First-principles data

## hexagonal intermetallic CrRh3 (P-6m2), Ni_Rh center (next to 3 Cr and 9 Rh), 1/27 substitution
HSE06 hybrid DFT results
density of electronic states g(E) within roughly 0.4 eV on either side of the Fermi level: 0.722 states/eV per atom

## trigonal CdZn2Se2Te (P3m1)
DFT (PBEsol) results
ΔE_f: -0.5 eV/atom

## ScNi3B2 (Imma), neutral Ni vacancy (4-fold site), 36-atom cell, from the pure elements
MACE-MPA-0 (machine-learned potential) results
ΔE_f: 2.5 eV

## tetragonal Sc4GeS3 (I4/mmm), (100) surface, 7.8 Å thick layer
HSE06 hybrid DFT results
remark: doubtful: it includes the strain energy of another functional's geometry
surface energy: 0.6 J/m²

## PbCdSn2Te4 (C2/m)
HSE06 hybrid DFT results
calculated bandgap: 0.3 eV

## monoclinic Ga6AlAs4Sb3 (Cm), Va_As^× center (site 3 of 4), 42-atom cell, μ_i = μ_i(pure element)
MACE-MPA-0 (machine-learned potential) results
ΔE_f: 2.8 eV

## monoclinic HfSi4Ge2C7 (Cm)
evGW@r2SCAN results
calculated bandgap: 1.9 eV

## orthorhombic Cu2HgSiSe2Te2 (Fmm2)
DFT (PBEsol) results
frequency of the lowest Γ-point optical mode (negative values denote imaginary frequencies): 26.96 1/cm

## monoclinic RhNbO4 (rhodium niobium oxide) (P2/c), (001) surface, 12.8 Å thick layer
HSE06 hybrid DFT results
surface energy: 1.5 J/m²

## 2H-SnS2, W_Sn center, 1/9 substitution
TASK results
M_tot per cell: 2 μ_B
maximum local spin moment: 1.346 μ_B

## hexagonal Y2Zn6Ge3 (yttrium zinc germanide) (P-62m), (10-10) surface, 12.9 Å thick layer
HSE06 hybrid DFT results
workfunction: 3.8 eV

## orthorhombic intermetallic Ni3Fe3Cu2 (Cmmm)
HSE06 hybrid DFT results
polycrystalline longitudinal sound velocity: 4.594 km s⁻¹
transverse elastic wave velocity in the polycrystal: 2.633 km s⁻¹
Debye temperature from elastic wave velocities: 381.3 K

## hexagonal intermetallic Ni2Cu3Al3 (P-62m), C_i^× center, 24-atom cell, μ_i = μ_i(pure element)
r2SCAN+rVV10 results
ΔE_f: 2.2 eV

## hexagonal MgFe6P4 (magnesium iron phosphide) (P-6m2), Zn_Fe center (11-fold site), doped with 8.33% zinc
HISS results
remark: doubtful: the cell isn't fully relaxed
density of electronic states g(E) within roughly 0.4 eV on either side of the Fermi level: 0.230 states/eV per atom
electron spin polarization in an energy window around E_F: 8.94 %
M_tot per cell: 35.8 μ_B
maximum local spin moment: 3.400 μ_B

## tetragonal RbNaSe (rubidium sodium selenide) (P4/nmm), (100) surface, 12.0 Å thick layer
LAK results
remark: doubtful: it includes the strain energy of another functional's geometry
surface energy: 0.4 J/m²

## orthorhombic Cu3Ni3Sb2 (copper nickel antimonide) (Fmmm)
DFT-LDA results
remark: doubtful: it includes the strain energy of another functional's geometry
ΔE_f: 0.1 eV/atom

## RaMn2Bi2 (I4/mmm), neutral Bi-on-Mn antisite, 25-atom cell
DFT (PBEsol) results
average outward movement of the atoms coordinating the defect site: 0.316 Å
maximum host-atom displacement: 0.330 Å

## Nb2Al3 (C2/m), (100) surface, 6.9 Å film
MS1 results
density of electronic states g(E) within roughly 0.2 eV on either side of the Fermi level: 0.429 states/eV per atom

## triclinic intermetallic Ta5Cu (P-1)
r2SCAN+SOC results
mean atomic volume: 17 Å³/atom

## tetragonal ordered Ge0.375Si0.625 (P-4m2), Sn_Si center (next to 2 Ge and 2 Si), 1/20 substitution
HSE06 hybrid DFT results
ΔE_sub: 0.5 eV

## ZrSHBr, S_Br^× center in a sheet, 48-atom cell, μ_i = μ_i(pure element)
DFT-LDA results
remark: doubtful: it includes the strain energy of another functional's geometry
ΔE_f: 1.1 eV

## trigonal Zn6TeS5 (P31m)
DFT (PBEsol) results
electron band mass: 0.16 m₀

## monoclinic BaPdSb2 (barium palladium antimonide) (P21/m), Va_Ba^× center, supercell of 32 atoms
r2SCAN meta-GGA results
average outward movement of the atoms coordinating the defect site: -0.026 Å
maximum host-atom displacement: 0.107 Å

## NaMnSi2O6 (C2/c), neutral O vacancy (site 1 of 3), 40-atom cell
PBEsol+DMFT results
maximum long-time d-shell magnetic moment in the paramagnetic phase: 4.701 μ_B
max. d-shell μ_inst: 4.735 μ_B

## monoclinic AgGe2As3 (Cc)
HSE06 hybrid DFT results
calculated energy gap between occupied and unoccupied states: 0.051 eV

## orthorhombic ordered Si0.5Sn0.5 (Fmmm), (001) surface, H-capped slab of thickness 21.9 Å
rev-vdW-DF2 results
remark: doubtful: it includes the strain energy of another functional's geometry
surface energy γ relative to the bulk crystal and gas-phase H2: 0.883 J/m²

## monoclinic Cu2SiS3, (010) surface, 5.5 Å thick layer
DFT (PBEsol) results
workfunction: 5.4 eV

## tetragonal intermetallic LaPdIn4Ga2 (P4/mmm), C_i^× center, 32-atom cell, μ_i = μ_i(pure element)
r2SCAN meta-GGA results
ΔE_f: 2.8 eV

## triclinic PbCd2Te3 (lead cadmium telluride) (P1), Pb_Cd^× center (site 1 of 4), supercell of 36 atoms
r2SCAN meta-GGA results
average outward movement of the atoms coordinating the defect site: 0.246 Å
maximum host-atom displacement: 0.265 Å

## monoclinic KAgInCl6 (potassium silver indium chloride) (C2), (100) surface, 6.9 Å thick layer
DFT-LDA results
remark: doubtful: it includes the strain energy of another functional's geometry
surface energy: 0.2 J/m²

## trigonal ZrNb3Al2C2 (zirconium niobium aluminum carbide) (P3m1), (11-20) surface, 7.8 Å thick layer
optB88-vdW results
density of electronic states g(E) within roughly 0.2 eV on either side of the Fermi level: 0.608 states/eV per atom

## Sr2TaNbN2O4 (I4)
DFT-LDA results
m_h* (harmonic average over directions): 0.483 m₀